Simulation summary

crystal, system, method, remark, result
reaction Ru(acac)2(CO)2* → Ru(acac)2(CO)* + CO* on Ru(0001) precovered with 5.7 NH per nm², "1.59 nm² cell, acac: acetylacetonate", r²SCAN+rVV10//rev-vdW-DF2, the same calculation in rev-vdW-DF2 missed its lab check on clean surfaces' barriers; any barrier to entering the layer is left out, energy of the activated complex relative to the reactant in the gas phase -2.69 eV
"loss of one H atom from adsorbed BH3 to the Mo(110) surface, leaving BH2* and H*, at an oxygen precoverage of 10.7 atoms per nm²", supercell area of 1.12 nm², RPBE//rev-vdW-DF2, "the layer has a lower arrangement that the search missed; the barrier may be far too high, as the path may not begin at the reactant's lowest pose; the layer rearranges into a higher form than its reference, and a lower one may exist; the barrier may be too low, as DFT didn't follow the whole path; any barrier to entering the layer is left out", energy of the activated complex relative to the reactant in the gas phase -0.49 eV
reaction Rh(cod)(Cp)* → Rh(cyclo[CCHCHCHCH])(cod)* + H* on Rh(111) precovered with 10.2 H per nm², "1.57 nm² cell, cod: 1,5-cyclooctadiene", r²SCAN+rVV10//rev-vdW-DF2, "the same calculation in rev-vdW-DF2 missed its lab check on clean surfaces' barriers; the barrier may be too high, as the path starts above the reactants' lowest state; any barrier to entering the layer is left out; the slab's lower magnetic state isn't used", energy of the activated complex relative to the reactant in the gas phase -1.33 eV
reaction Al(Me-amd)(CH3)2* → Al(Me-amd)(CH3)* + CH3* on Co(0001), "Me-amd: N,N'-dimethylacetamidinate", RPBE//rev-vdW-DF2, "an earlier saddle may be higher; only an estimate, as no saddle converged", energy of the activated complex relative to the reactant in the gas phase 1.46 eV
reaction HMe-amd* → Me-amd* + H* on Ni(111), "HMe-amd: N,N'-dimethylacetamidine, Me-amd: N,N'-dimethylacetamidinate", RPBE//rev-vdW-DF2, -, energy of the activated complex relative to the reactant in the gas phase 0.46 eV
reaction Al(Cp)* → Al* + (Cp)* on Al-terminated θ-CuAl2(001) precovered with 10.9 Al per nm², supercell area of 1.46 nm², rev-vdW-DF2, this method missed its lab check on clean surfaces' barriers, energy of the activated complex relative to the reactant in the gas phase -1.11 eV
"loss of one H atom from adsorbed CH3OH to the Ir(111) surface, leaving CH2OH* and H*, at a fluorine precoverage of 3.9 atoms per nm²", supercell area of 1.03 nm², r²SCAN+rVV10//rev-vdW-DF2, the same calculation in rev-vdW-DF2 missed its lab check on clean surfaces' barriers; any barrier to entering the layer is left out, energy of the activated complex relative to the reactant in the gas phase -1.07 eV
reaction AlH3(N(CH3)3)* → AlH2(N(CH3)3)* + H* on Al-terminated RuAl(100) precovered with 14.9 Al per nm², supercell area of 1.07 nm², optB88-vdW//rev-vdW-DF2, the same calculation in rev-vdW-DF2 missed its lab check on clean surfaces' barriers; the layer is metastable, "energy of the activated complex relative to the reactant in the gas phase -0.91 eV; change in apparent activation energy relative to the clean surface, both measured from the gas phase 0.30 eV"
"SiClF3* -> SiClF2* + F* on δ-Ni2Si(100) with Ni termination, in the b < a < c setting", -, RPBE//rev-vdW-DF2, DFT didn't follow the whole path, energy of the activated complex relative to the reactant in the gas phase 1.17 eV
dissociation of adsorbed CH3Br into CH3* and Br* on Si-terminated C54 TiSi2(111), -, RPBE//rev-vdW-DF2, -, energy of the activated complex relative to the reactant in the gas phase 0.95 eV
dissociation of MoCl5* into MoCl4* and Cl* on the Si-terminated (112) surface of tetragonal MoSi2 precovered with 16.9 Si/nm², supercell area of 1.24 nm², r²SCAN+rVV10//rev-vdW-DF2, "the same calculation in rev-vdW-DF2 missed its lab check on clean surfaces' barriers; the layer has a lower arrangement that the search missed; the surface itself rearranges; counts from the reactant's rearranged layer; the top may be too high, as its layer is in a higher form than the reactant's", "energy of the activated complex relative to the reactant in the gas phase -2.99 eV; change in apparent activation energy relative to the clean surface, both measured from the gas phase 0.80 eV"
reaction O2* → 2 O* on Ru/Si-terminated CsCl-type RuSi(110) precovered with 13.4 O per nm², supercell area of 0.97 nm², RPBE//rev-vdW-DF2, "the layer has a lower arrangement that the search missed; the surface itself rearranges; the layer rearranges into a higher form than its reference, and a lower one may exist; may include a further rebuilding of the surface; the path may rise further; any barrier to entering the layer is left out; only an estimate, as no saddle converged", energy of the activated complex relative to the reactant in the gas phase -1.36 eV